TaVGa in Imma by HSE06 hybrid DFT → calculated band gap 0.00 eV
GaAl₂PAs₂(001) surface in Immm, 5.7-Å-thick slab by DFT-LDA (remark: doubtful: it includes the strain energy of another functional's geometry) → specific surface energy 1.04 J/m²